DFT results

## CdCu2GeS3Se (Cm, No. 8), (010)-oriented surface, 3.9 Å thick film
PET-OMAD-S (machine-learned potential) results
surface formation energy: 0.54 J/m2

## Zr2W2C3 (R-3m), (11-20) surface, 6.3 Å film
PBEsol results
surface formation energy: 3.35 J/m2

## BiFO2Pb (P21/m, No. 11), (010)-oriented surface, 7.7 Å thick film
r2SCAN+rVV10 results
surface formation energy: 0.43 J/m2

## F4Fr5H (I4/m, No. 87), (001)-oriented surface, 12.3 Å thick film
PET-MAD-S 1.6 (machine-learned potential) results
surface formation energy: 0.07 J/m2

## SnGe3S2Se2 (R3m), (11-20) surface, 5.9 Å film
r2SCAN results
remark: doubtful: it includes the strain energy of another functional's geometry
surface formation energy: 0.29 J/m2

## Al6Cu7 (R-3m, No. 166), (10-11)-oriented surface, 8.3 Å thick film
HSE06 results
remark: doubtful: it includes the strain energy of another functional's geometry
surface formation energy: 1.19 J/m2

## Al4Ir3Rh (I4/mmm, No. 139), (100)-oriented surface, 10.6 Å thick film
optB88-vdW results
remark: doubtful: it includes the strain energy of another functional's geometry
surface formation energy: 1.89 J/m2

## Ca2Zn3Ge (Pmc21), (110) surface, 7.6 Å film
PBEsol results
surface formation energy: 1.21 J/m2

## CNTaW (P-6m2, No. 187), (11-20)-oriented surface, 5.8 Å thick film
HISS results
remark: doubtful: it includes the strain energy of another functional's geometry
surface formation energy: 3.73 J/m2

## LiN2U (I41/amd, No. 141), (001)-oriented surface, 11.0 Å thick film
PET-OMat-S (machine-learned potential) results
surface formation energy: 0.65 J/m2

## RhSc2Zn (Fm-3m, No. 225), (110)-oriented surface, 11.5 Å thick film
r2SCAN+rVV10 results
surface formation energy: 1.61 J/m2

## PrSn2 (Cmmm, No. 65), (100)-oriented surface, 4.5 Å thick film
SOGGA results
remark: doubtful: it includes the strain energy of another functional's geometry
surface formation energy: 1.04 J/m2